[HSE06] calcium sulphide (CaS) (F4̄3m, No. 216): calculated minimum direct energy gap = 4.77 eV [experimental value: CaS (Fm-3m): smallest direct gap 5.3 eV]